interstitial H near the interface of SiO2 on relaxed Si0.5Ge0.5(001), 8.6 Å from interface 1 inside Si$_{0.5}$Ge$_{0.5}$, charge-dependent bonding: 2 Si at +1, 1 Si at -1
functional: TASK
remark: one site in one model; shallow levels aren't counted
stable charge with the Fermi level at the VBM of Si0.5Ge0.5: 1 e
stable charge with the Fermi level at the CBM of Si0.5Ge0.5: -1 e